Calculated properties

At the DFT-r2SCAN level, Zr2Mn5Sn3 in P3m1, No. 156 (remark: the magnetic order is undecided) shows a largest atomic magnetic moment of 3.59 μ_B, a Js of 0.14 T and a magnitude of the spin polarisation of the Fermi-level density of states of 4 %. At the r2SCAN+U+rVV10 level, NiPd2O5 in P-3, No. 147 (remark: the magnetic order is undecided) shows a largest atomic magnetic moment of 1.65 μ_B, a Js of 0.09 T and an energy gain of the FM state over the most stable alternative spin configuration of -4 meV per magnetic atom.